clean Si-Co-Si trilayer-terminated CoSi₂(111), reacted ZrCl4 (split into Cl3Zr (on Co and Si) and Cl (on Co and Si)), adsorbed at a surface density of 0.91 × 10¹⁴ per cm²; r²SCAN on r²SCAN+rVV10 geometries (remark: other products may be lower); surface work function in the presence of the adsorbate 5.34 eV
Zn/GaN(101̄0) (single adatom, bare surface); transition-state theory on r²SCAN+rVV10 (remark: this method missed its lab check on barriers); surface-diffusion hop rate per path, lowest-barrier direction, 25 °C 35 s⁻¹; surface-diffusion hop rate per path, lowest-barrier direction, 100 °C 7400 s⁻¹; surface-diffusion hop rate per path, lowest-barrier direction, 250 °C 3.3e+06 s⁻¹; surface-diffusion hop rate per path, lowest-barrier direction, 400 °C 9.9e+07 s⁻¹
the gas-phase ion-pair formation e⁻ + N(OH) → N⁺ + OH⁻ + e⁻; B2GP-PLYP-D3(BJ)//ωB97X-D3(BJ) (remark: not checked against measurements); thermochemical onset at 0 K 15.75 eV
atomic N on the Si-terminated C54-TiSi2(111) surface, axes a < b < c, 1.5 N atoms/nm², most stable site; RPBE on rescaled rev-vdW-DF2 geometries (remark: the same calculation in rev-vdW-DF2 missed its lab check on pure metals; the clean surface is partly reconstructed); ΔE_N = E(N*) + (3/2) E(H₂, gas) − E(*) − E(NH₃, gas) 0.04 eV